Within r2SCAN meta-GGA, BaAgBiTe3 (space group P21/m) is found to have a ΔE_f of -0.85 eV atom⁻¹.
SrRuO3 (space group P63/mmc) was studied in SevenNet-l3i5 (machine-learned potential), where its ΔE_f equals -1.74 eV atom⁻¹.
CoSiV (space group R-3m, #166) was studied in GAM (remark: doubtful: it includes the strain energy of another functional's geometry), where its ΔE_f equals 0.09 eV atom⁻¹.
Within r2SCAN meta-GGA, V4SbSe8 (space group F-43m) is found to have a ΔE_f of -0.79 eV atom⁻¹.
Within r2SCAN meta-GGA, Ga3Sr2Zn6 (space group P-62m, #189) is found to have a ΔE_f of -0.30 eV atom⁻¹.
Within GGA-PBEsol, CoIr3Ti2 (space group R-3m, #166) is found to have a ΔE_f of -0.43 eV atom⁻¹.
Fe5MnNi6 (space group Cm, #8) was studied in HSE06 hybrid DFT (remark: doubtful: it includes the strain energy of another functional's geometry), where its ΔE_f equals -0.05 eV atom⁻¹.
Within WC, AsBa2 (space group Fm-3m, #225) (remark: doubtful: it includes the strain energy of another functional's geometry) is found to have a ΔE_f of -0.89 eV atom⁻¹.